At the r2SCAN level, Ti solute at the bcc Mo Σ3 (110) twist boundary (substituted for Mo, areal solute concentration 1.19 atoms/nm²) (remark: the solute's site lies off the boundary plane) shows a shortest Ti-Mo distance of 2.72 Å, a Bader charge of the Ti solute of 1.21 e and an expansion normal to the boundary, relative to the clean one of 0.00 Å. At the B2GP-PLYP-D3(BJ)//ωB97X-D3(BJ) level, the gas-phase dissociative electron attachment e⁻ + SbH2Ph → SbH2 + Ph⁻ (remark: not checked against measurements) shows a thermochemical threshold energy at 0 K of 1.80 eV. According to RPBE, P substitution for Mo at the (114)[1-10] symmetric tilt GB in C11b-type MoSi2 (0.81 nm² per solute atom) (remark: not checked against measurements; a lower, rearranged form isn't counted; the fracture surfaces are metastable) has a Rice-Wang change in the work of separation per solute atom (negative if embrittling) (solute at its most stable site on either fracture surface) of -3.67 eV. According to LAK on r²SCAN geometries, a Ga atom (with a share of the trapped electrons; neighbours O at 1.88, 1.89 and 1.98 Å; nearest metal In at 2.66 Å; 1.42 Å from the defect) at an O vacancy (charge 0; the missing O was bonded to 1 In and 2 Ga; nearest metals Ga at 1.4 Å, In at 1.9 Å, Ga at 2.0 Å, In at 3.5 Å and In at 3.6 Å) in amorphous In-Ga-Zn oxide (In:Ga:Zn = 4:1:1) (remark: such values missed their lab check; a learned potential made the glass) has a quadrupole coupling C_Q of ⁷¹Ga of 16.7 MHz and a field-gradient asymmetry η of 0.54.